Simulation summary

* Al5Ga2N7 (R3m): DFT (LDA) electron band mass 0.39 m_e